DFT results

Within ωB97M-V//r²SCAN+rVV10, ClF$_{3}$ on the (0001) face of low-quartz SiO$_{2}$ bearing 9.7 geminal silanol groups per nm² (molecular adsorbate, areal density 0.70 nm⁻²) (remark: the same calculation in r2SCAN+rVV10 missed its lab check) is found to have an E$_{ads}$ (negative for stable adsorption) of -0.29 eV.